Simulation summary

InGaZnO4 in a low-density amorphous state at 5.24 g/cm³, In atom (bonded to 5 O at 2.02 to 2.36 Å), defect-free, melt-quenched sample 4; r2SCAN with semicore states (remark: such values missed their lab check, which had only other elements; a learned potential made the glass); ¹¹⁵In NMR quadrupolar coupling parameter C_Q: 161 MHz